First-principles data

Task: estimate the r2SCAN+rVV10 result for MgMn6Sn5Ge [P6mm, #183] (remark: doubtful: it includes the strain energy of another functional's geometry).
Answer: alloy formation enthalpy from the P6/mmm parent compounds MgMn6Sn6 and MgMn6Ge6 32.95 meV per atom

Q: What does LDA give for MgMn6Sn3Ge3 [P-6m2, #187] (remark: doubtful: it includes the strain energy of another functional's geometry)?
A: The alloy formation enthalpy from the P6/mmm parent compounds MgMn6Sn6 and MgMn6Ge6 is 29.79 meV per atom.